{"compound": "GeIrLi2O6", "space_group": "P2221", "method": "DFT-r2SCAN", "largest atomic moment [μB]": 0.89, "magnetisation [T]": 0.00, "lead of parallel spins over the best other order [meV per magnetic atom]": -208}
{"compound": "ThFeSi", "space_group": "I41md", "method": "DFT-r2SCAN", "largest atomic moment [μB]": 2.33, "magnetisation [T]": 0.00, "size of the spin polarisation at Fermi level [%]": 0.00, "lead of parallel spins over the best other order [meV per magnetic atom]": -47}
{"compound": "CMn3Ta3", "space_group": "Fd-3m", "method": "DFT-PBEsol", "largest atomic moment [μB]": 1.08, "magnetisation [T]": 0.34, "size of the spin polarisation at Fermi level [%]": 22, "lead of parallel spins over the best other order [meV per magnetic atom]": 8}
{"compound": "MoS4V4", "space_group": "I4/m", "method": "DFT-r2SCAN", "largest atomic moment [μB]": 1.18, "magnetisation [T]": 0.00, "size of the spin polarisation at Fermi level [%]": 0.00, "lead of parallel spins over the best other order [meV per magnetic atom]": -45.6}
{"compound": "NbO2Sr", "space_group": "I4/mmm", "method": "DFT-r2SCAN", "largest atomic moment [μB]": 0.32, "magnetisation [T]": 0.01, "size of the spin polarisation at Fermi level [%]": 6, "lead of parallel spins over the best other order [meV per magnetic atom]": -6}
{"compound": "CuHfO3", "space_group": "P21", "method": "DFT-r2SCAN", "largest atomic moment [μB]": 0.61, "magnetisation [T]": 0.00, "lead of parallel spins over the best other order [meV per magnetic atom]": -66}
{"compound": "Cu3Pd9Rb8S16", "space_group": "Cm", "method": "r²SCAN+rVV10", "largest atomic moment [μB]": 0.35, "magnetisation [T]": 0.00, "lead of parallel spins over the best other order [meV per magnetic atom]": -9.2}
{"compound": "Dy2Eu3Si3", "space_group": "I4/mcm", "method": "DFT-r2SCAN", "remark": "4f moments left out; the magnetic order is undecided", "largest atomic moment [μB]": 6.87, "magnetisation [T]": 0.54, "size of the spin polarisation at Fermi level [%]": 23, "lead of parallel spins over the best other order [meV per magnetic atom]": -1}